orthorhombic lead metaniobate in Pmma was studied in r2SCAN, where its formation energy per atom equals -2.61 eV per atom. Within HSE06, trigonal Se8 Ta1 Ti3 in P$\bar{3}$m1 (remark: doubtful: it includes the strain energy of another functional's geometry) is found to have a formation energy per atom of -1.18 eV per atom. trigonal Ge3 Sn4 in P$\bar{3}$m1 was studied in MACE-MPA-0 (machine-learned potential), where its formation energy per atom equals 0.15 eV per atom. Within PBEsol, tetragonal ordered Cd$_{0.2}$Hg$_{0.8}$Se$_{0.4}$Te$_{0.6}$ in I$\bar{4}$m2 is found to have a formation energy per atom of -0.20 eV per atom. Within r2SCAN, orthorhombic ordered Mg$_{0.25}$Cd$_{0.75}$S$_{0.75}$Se$_{0.25}$ in Fmmm is found to have a formation energy per atom of -0.91 eV per atom. trigonal Mo1 S6 Sn1 Zr1 in P3m1 was studied in HSE06 (remark: doubtful: it includes the strain energy of another functional's geometry), where its formation energy per atom equals -0.80 eV per atom. Within r2SCAN+D3(BJ), orthorhombic Hg1 S2 V1 in Pmc2$_1$ (FM) (remark: doubtful: it includes the strain energy of another functional's geometry) is found to have a formation energy per atom of -0.84 eV per atom. Within r2SCAN, hexagonal Cs1 S2 Sc1 in P6$_3$/mmc is found to have a formation energy per atom of -1.98 eV per atom. orthorhombic Pb4 S7 Sn3 in Imm2 was studied in PET-OMat-S (machine-learned potential), where its formation energy per atom equals -0.49 eV per atom. Within r2SCAN, orthorhombic Au2 Bi1 In1 in Pmmm is found to have a formation energy per atom of -0.09 eV per atom. Within rev-vdW-DF2, rhombohedral P4 Te3 in R$\bar{3}$m is found to have a formation energy per atom of 0.18 eV per atom. CdZn5Se4Te2 in P31m was studied in r2SCAN, where its formation energy per atom equals -0.73 eV per atom. triclinic C$_{10}$H$_6$Br$_2$AuI$_4$N$_2$ in P$\bar{1}$ was studied in r2SCAN (remark: doubtful: it includes the strain energy of another functional's geometry), where its formation energy per atom equals 0.01 eV per atom. Within HSE06, PdAuCu3 in C2/c (remark: doubtful: it includes the strain energy of another functional's geometry) is found to have a formation energy per atom of -0.15 eV per atom. monoclinic La1 Na2 Sb1 Se4 in P2/m was studied in r2SCAN, where its formation energy per atom equals -1.37 eV per atom. Within r2SCAN, NbTaAl in P63/mmc is found to have a formation energy per atom of -0.22 eV per atom. orthorhombic Cu1 Fe1 Ti3 in Fmmm was studied in PBEsol, where its formation energy per atom equals -0.12 eV per atom. Within BEEF-vdW, orthorhombic Ga4 Ta3 in Immm is found to have a formation energy per atom of -0.03 eV per atom. Within PBEsol, rhombohedral Au1 Ru3 Y2 in R$\bar{3}$m is found to have a formation energy per atom of -0.35 eV per atom. triclinic Cr1 F6 Pt1 in P$\bar{1}$ (FM) was studied in HSE06 (remark: doubtful: it includes the strain energy of another functional's geometry), where its formation energy per atom equals -2.11 eV per atom. Within PBEsol, hexagonal Co1 Ga5 La3 in P$\bar{6}$2m is found to have a formation energy per atom of -0.56 eV per atom. Within rVV10, C2H12Ga2N2 in P21/c is found to have a formation energy per atom of -0.10 eV per atom. tetragonal Pt3 Ru1 Si4 Zr2 in P$\bar{4}$m2 was studied in WC (remark: doubtful: it includes the strain energy of another functional's geometry), where its formation energy per atom equals -0.96 eV per atom. orthorhombic Cd1 Pb1 Te2 in Amm2 was studied in vdW-DF2 (remark: doubtful: it includes the strain energy of another functional's geometry), where its formation energy per atom equals -0.20 eV per atom. Within PET-OMat-S (machine-learned potential), orthorhombic Ba3 N3 V1 in Cmcm is found to have a formation energy per atom of -0.80 eV per atom. Within MS1, hexagonal ordered Sn$_2$NTe$_{0.5}$Se$_{0.5}$ in P$\bar{6}$m2 is found to have a formation energy per atom of 0.36 eV per atom. monoclinic Ca1 Cl2 S1 Sr1 in P2/m was studied in HSE06 (remark: doubtful: it includes the strain energy of another functional's geometry), where its formation energy per atom equals -2.44 eV per atom. Within SevenNet-0 (machine-learned potential), Sb3Se3O in P63/m is found to have a formation energy per atom of -0.39 eV per atom. Within PBEsol+D3, hexagonal InGaO$_3$ in P6$_3$/mmc (remark: doubtful: it includes the strain energy of another functional's geometry) is found to have a formation energy per atom of -1.87 eV per atom. Within PBEsol+D3(BJ), rhombohedral Al1 In6 Sb7 in R3m (remark: doubtful: it includes the strain energy of another functional's geometry) is found to have a formation energy per atom of 0.02 eV per atom. Within SevenNet-l3i5 (machine-learned potential), tetragonal Fe1 Ni3 in I4/mmm is found to have a formation energy per atom of -0.08 eV per atom. hexagonal C1 Ca1 F1 O3 Rb1 in P$\bar{6}$m2 was studied in r2SCAN+D3(BJ) (remark: doubtful: it includes the strain energy of another functional's geometry), where its formation energy per atom equals -2.65 eV per atom.